Calculated properties

| Crystal | Symmetry | System | Theory | Result |
|---|---|---|---|---|
| RbPCl6 | C2/m | - | PET-MAD-S 1.6 (machine-learned potential) | V/N 28.8 Å³ per atom |
| PbSi2CGe2 | P3m1 | +2% biaxial strain in the (11-20) plane | DFT (r2SCAN) | (11-20) out-of-plane strain -0.815 % |
| In4P2AsSb | P3m1 | - | PET-OMat-S (machine-learned potential) | GH 20.99 GPa; E_Hill 54.86 GPa; c11 76.17 GPa; c12 32.94 GPa; c13 29.04 GPa; c33 91.63 GPa |
| TiRhCu | C2/c | +1.5% biaxial strain in the (010) plane | DFT (PBEsol) | V/N 13.8 Å³ per atom |
| AlCdPSe | R3m | - | DFT (PBEsol) | c13 43.73 GPa; c33 132.2 GPa; c44 24.37 GPa; Voigt-Reuss-Hill Poisson ratio ν_VRH 0.316; speed of sound (longitudinal, polycrystalline) 4.918 km/s; transverse elastic wave velocity in the polycrystal 2.550 km/s |
| CuIrBa2 | R3m | ε_biax = +1.5% in the (0001) plane | mBEEF | density of states N(E) averaged over approximately EF ± 0.2 eV 0.458 states/eV per atom; average electron speed at the Fermi level 2.748 10⁵ m/s; total energy per atom referenced to zero strain 3.144 meV per atom; ⟨σ∥⟩ (tension positive) 1.280 GPa |
| CdMgSeTe | R3m | - | DFT (PBEsol) | c13 28.66 GPa; c33 65.51 GPa; c44 11.71 GPa; Voigt-Reuss-Hill Poisson ratio ν_VRH 0.353; speed of sound (longitudinal, polycrystalline) 3.602 km/s; transverse elastic wave velocity in the polycrystal 1.718 km/s |
| Sb2O2Se | I4/mmm | - | SCAN | calculated bandgap energy 0.24 eV |
| Li3Cu | Pmm2 | - | DFT (r2SCAN) | density of states N(E) averaged over approximately EF ± 0.2 eV 0.370 states/eV per atom; average electron speed at the Fermi level 7.682 10⁵ m/s; direction-averaged Drude plasma frequency 6.548 eV; mean ρ0 × λ over crystal directions 9.895 10⁻¹⁶ Ω m² |
| CuRbSe | P-6m2 | - | hybrid DFT (HSE06) | calculated minimum direct band gap 1.300 eV |
| InMgZr2 | Pmmm | in the Zr2ZnIn lattice | HISS | calculated bandgap energy 0.00 eV |
| Hg2Pb2Se3Te | P3m1 | - | DFT (PBEsol) | V/N 34.3 Å³ per atom |